Simulation summary

We ran HSE06 on r2SCAN geometries on an O atom (bonded to 2 Ga and 1 Zn; 2.73 Å from the defect) at an O vacancy holding one H (charge -1; as H on metal; the missing O was bonded to 1 In, 1 Ga and 1 Zn; nearest metals In at 1.5 Å, Ga at 1.6 Å, Ga at 2.6 Å, Ga at 3.5 Å and Ga at 3.6 Å) in amorphous InGaZnO4 (remark: such values missed their lab check; a learned potential made the glass; the structure isn't a minimum in HSE06; metals trap two of the electrons, and in HSE06 such forms are almost never as stable as charge +1) and found that its quadrupole coupling C_Q of ¹⁷O is 4.33 MHz.